Calculated properties

1. Rh2Al5 [P63/mmc], Zn substituting for Rh (12-fold site), 1 in 8: LDA average DOS within approximately ±0.4 eV of the Fermi level 0.263 states/eV per atom
2. MgH4O2At2 [C2/m], v_O (q = 0), 36-atom host supercell: r2SCAN+rVV10 calculated widest band gap in the vicinity of the Fermi level 3.203 eV, calculated energy gap between occupied and unoccupied states 3.203 eV
3. Zr3Fe2Ir [P4/mmm], (110) surface plane, film thickness 4.5 Å: r²SCAN surface formation energy 1.66 J m⁻²
4. CsH4AlO2F4 [C2/c], v_F (q = 0) (site 1 of 2), 24-atom host supercell: HSE06 (remark: doubtful: a label or description may not fit the structure that was computed) calculated widest band gap in the vicinity of the Fermi level 5.962 eV, calculated energy gap between occupied and unoccupied states 1.143 eV